DFT results

- an isolated pair of neutral Pt and Pb atoms, lowest electronic state found, spin-unrestricted: scalar-relativistic Hartree-Fock (remark: unlike r2SCAN's) N_α − N_β at R = 0.5 Å 2, N_α − N_β at R = 1.6 Å 2
- potassium–strontium neutral-atom pair in isolation, different orbitals for different spins, lowest state found: scalar-relativistic r2SCAN N_α − N_β at R = 3.5 Å 1, N_α − N_β at R = 3.75 Å 1, N_α − N_β at R = 4 Å 1
- iodine–hafnium neutral-atom pair in isolation, different orbitals for different spins, lowest state found: scalar-relativistic r2SCAN N_α − N_β at R = 1.8 Å 1, N_α − N_β at R = 2 Å 1, N_α − N_β at R = 2.2 Å 1, N_α − N_β at R = 2.4 Å 1
- nickel–germanium neutral-atom pair in isolation, different orbitals for different spins, lowest state found: scalar-relativistic PBE0 (remark: unlike r2SCAN's) N_α − N_β at R = 0.8 Å 0.00
- tellurium–lanthanum neutral-atom pair in isolation, different orbitals for different spins, lowest state found: scalar-relativistic MP2 (remark: unlike r2SCAN's) N_α − N_β at R = 0.8 Å 1, N_α − N_β at R = 0.9 Å 7, N_α − N_β at R = 1.3 Å 1
- indium–tantalum neutral-atom pair in isolation, different orbitals for different spins, lowest state found: scalar-relativistic r2SCAN N_α − N_β at R = 1 Å 4, N_α − N_β at R = 1.1 Å 4, N_α − N_β at R = 1.2 Å 4, N_α − N_β at R = 1.3 Å 4, N_α − N_β at R = 1.4 Å 4, N_α − N_β at R = 1.5 Å 4
- an isolated pair of neutral S and Cs atoms, lowest electronic state found, spin-unrestricted: scalar-relativistic r2SCAN N_α − N_β at R = 2.4 Å 1
- boron–copper neutral-atom pair in isolation, different orbitals for different spins, lowest state found: scalar-relativistic r2SCAN N_α − N_β at R = 0.35 Å 2, N_α − N_β at R = 0.4 Å 2, N_α − N_β at R = 0.45 Å 2, N_α − N_β at R = 0.5 Å 2, N_α − N_β at R = 0.6 Å 2, N_α − N_β at R = 0.7 Å 2
- fluorine–sodium neutral-atom pair in isolation, different orbitals for different spins, lowest state found: scalar-relativistic r2SCAN N_α − N_β at R = 0.5 Å 0.00, N_α − N_β at R = 0.6 Å 0.00, N_α − N_β at R = 0.7 Å 0.00, N_α − N_β at R = 0.8 Å 0.00, N_α − N_β at R = 0.9 Å 0.00, N_α − N_β at R = 1.1 Å 0.00
- phosphorus–gallium neutral-atom pair in isolation, different orbitals for different spins, lowest state found: scalar-relativistic r2SCAN N_α − N_β at R = 0.2 Å 2, N_α − N_β at R = 0.25 Å 2, N_α − N_β at R = 0.3 Å 2, N_α − N_β at R = 0.35 Å 2, N_α − N_β at R = 0.4 Å 2, N_α − N_β at R = 0.45 Å 0.00
- neon–bromine neutral-atom pair in isolation, different orbitals for different spins, lowest state found: scalar-relativistic r2SCAN N_α − N_β at R = 1.6 Å 1, N_α − N_β at R = 1.8 Å 1, N_α − N_β at R = 2 Å 1, N_α − N_β at R = 2.2 Å 1, N_α − N_β at R = 2.4 Å 1, N_α − N_β at R = 2.6 Å 1
- an isolated pair of neutral Be and Au atoms, lowest electronic state found, spin-unrestricted: scalar-relativistic r2SCAN N_α − N_β at R = 1.6 Å 1, N_α − N_β at R = 1.8 Å 1
- an isolated pair of neutral Co and Tc atoms, lowest electronic state found, spin-unrestricted: scalar-relativistic r2SCAN (remark: spin-contaminated, so the true ground state's may differ) N_α − N_β at R = 1.2 Å 0.00, N_α − N_β at R = 1.3 Å 0.00, N_α − N_β at R = 1.4 Å 0.00
- zinc–germanium neutral-atom pair in isolation, different orbitals for different spins, lowest state found: scalar-relativistic r2SCAN N_α − N_β at R = 2 Å 2, N_α − N_β at R = 2.2 Å 2
- vanadium–germanium neutral-atom pair in isolation, different orbitals for different spins, lowest state found: scalar-relativistic MP2 (remark: less sure, as one determinant describes the pair poorly; unlike r2SCAN's) N_α − N_β at R = 1.2 Å 1, N_α − N_β at R = 1.3 Å 1, N_α − N_β at R = 2.2 Å 1
- gallium–tantalum neutral-atom pair in isolation, different orbitals for different spins, lowest state found: scalar-relativistic r2SCAN N_α − N_β at R = 2.4 Å 4
- bromine–silver neutral-atom pair in isolation, different orbitals for different spins, lowest state found: scalar-relativistic ωB97M-V (remark: unlike r2SCAN's) N_α − N_β at R = 0.4 Å 2
- silicon–vanadium neutral-atom pair in isolation, different orbitals for different spins, lowest state found: scalar-relativistic ωB97M-V (remark: unlike r2SCAN's) N_α − N_β at R = 0.35 Å 1
- oxygen–technetium neutral-atom pair in isolation, different orbitals for different spins, lowest state found: scalar-relativistic PBE0 (remark: unlike r2SCAN's) N_α − N_β at R = 1.5 Å 3
- an isolated pair of neutral Br and Rh atoms, lowest electronic state found, spin-unrestricted: scalar-relativistic Hartree-Fock (remark: the basis may hold a barely bound electron too tightly; unlike r2SCAN's) N_α − N_β at R = 0.35 Å 2, N_α − N_β at R = 0.4 Å 0.00
- neon–iron neutral-atom pair in isolation, different orbitals for different spins, lowest state found: scalar-relativistic r2SCAN (remark: spin-contaminated, so the true ground state's may differ) N_α − N_β at R = 0.35 Å 2
- an isolated pair of neutral Sc and Se atoms, lowest electronic state found, spin-unrestricted: scalar-relativistic r2SCAN N_α − N_β at R = 2 Å 1
- arsenic–technetium neutral-atom pair in isolation, different orbitals for different spins, lowest state found: scalar-relativistic PBE0 (remark: unlike r2SCAN's) N_α − N_β at R = 0.3 Å 2, N_α − N_β at R = 1.3 Å 0.00
- niobium–hafnium neutral-atom pair in isolation, different orbitals for different spins, lowest state found: scalar-relativistic r2SCAN N_α − N_β at R = 0.8 Å 1, N_α − N_β at R = 0.9 Å 1, N_α − N_β at R = 1 Å 1, N_α − N_β at R = 1.1 Å 1, N_α − N_β at R = 1.2 Å 1, N_α − N_β at R = 1.3 Å 1